DFT results

the reaction H2O* → OH* + H* on Rh(111) precovered with 1.9 (Cp) per nm², 1.57 nm² cell
functional: optB88-vdW//rev-vdW-DF2
remark: the same calculation in rev-vdW-DF2 missed its lab check on clean surfaces' barriers
activation barrier relative to the adsorbed reactant: 0.81 eV
reverse Ea relative to isolated adsorbed products: 0.85 eV
apparent activation barrier, referenced to the gas-phase reactant: 0.35 eV

the reaction CH3CH(CH3)OH* → CH3CH(CH3)O* + H* on Mo(110) precovered with 4.5 N(CH3)2 per nm², 1.12 nm² cell
functional: RPBE//rev-vdW-DF2
remark: the layer rearranges into a higher form than its reference, and a lower one may exist; the reactant is unbound in this method, so this means little
activation barrier relative to the adsorbed reactant: 1.64 eV

dissociation of adsorbed HCl into Cl* and H* on Ir(111) at a Cl precoverage of 7.8 nm⁻², surface cell area 1.03 nm²
functional: RPBE//rev-vdW-DF2
remark: the search may have missed a lower arrangement of the layer
activation barrier relative to the adsorbed reactant: 1.19 eV
reverse Ea relative to isolated adsorbed products: 0.61 eV
apparent activation barrier, referenced to the gas-phase reactant: 1.26 eV